DFT results

## cubic HfPtSi [F-43m]
r²SCAN results
cohesion energy calculated with SO coupling: 6.39 eV atom⁻¹

## AlTaO4 [Cmmm]
r²SCAN results
cohesion energy calculated with SO coupling: 6.89 eV atom⁻¹

## Rb2ZnPt2O6 [C2/m]
r²SCAN results
cohesion energy calculated with SO coupling: 3.96 eV atom⁻¹

## tetragonal Mg2ZnWN4 [I-42m]
r²SCAN results
cohesion energy calculated with SO coupling: 4.77 eV atom⁻¹

## monoclinic Li4PtRuO6 [C2]
r²SCAN results
cohesion energy calculated with SO coupling: 4.48 eV atom⁻¹

## tetragonal Li2TaNbRu2Si2 [P-4m2]
r²SCAN results
cohesion energy calculated with SO coupling: 5.37 eV atom⁻¹

## triclinic KOsH2Cl8 [P-1]
r2SCAN+rVV10 results
cohesion energy calculated with SO coupling: 2.97 eV atom⁻¹

## rhombohedral Cu4Hf7S16 [R3m]
r²SCAN results
cohesion energy calculated with SO coupling: 5.34 eV atom⁻¹